Computed values

NaCl-type NaBr(001) surface, 11.8 Å slab | HSE06@PBE | VBM depth below vacuum 7.2 eV
Ga₂AlInO₆ (Cm), neutral O-site vacancy (V_O) (site 2 of 6), supercell size: 30 atoms | HSE06@PBE | calculated largest gap near E_F 3.396 eV | calculated highest occupied to lowest unoccupied eigenvalue gap 3.396 eV